Calculated properties

## thortveitite (Sc2Si2O7) [C2/m], H substituting for O (site 3 of 3), 1 in 21
r²SCAN results
energy of substitution: 6.84 eV